Al at the (20-21)[1-210] symmetric tilt grain boundary in hcp Ru, one solute atom per 0.72 nm² | PBEsol (remark: the same calculation in r2SCAN missed its lab check) | lowest segregation energy, referenced to a substitutional site in bulk Ru (negative values favour segregation): -0.63 eV